{"formula": "Si2Cl6 adsorbed on bare Rh(111)", "case": "coverage 1.01 per nm², intact", "xc": "rev-vdW-DF2", "remark": "at best metastable, as a reacted form is lower in r2SCAN+rVV10", "shortest bond from adsorbate Cl to surface Rh [Å]": 2.52}